Simulation summary

C3H3BrN2S3 [P21/m]
functional: r2SCAN+D3(BJ)
remark: doubtful
electron effective mass m*: 3.56 m_0

NiAu2CuSn2 intermetallic [Immm]
functional: DFT (PBEsol)
E_form: -0.15 eV/atom

YSc2Ge4 (yttrium scandium germanide) [Immm]
functional: HSE06 hybrid DFT
computed band gap Eg: 0.00 eV

Gd2Ag2In intermetallic [P4/mbm]
functional: LDA+U+SOC
mean density of states in a window of roughly ±0.2 eV centred on EF: 0.702 states/eV per atom
largest atomic spin magnetic moment: 6.943 μ_B
maximum absolute local orbital moment: 0.002 μ_B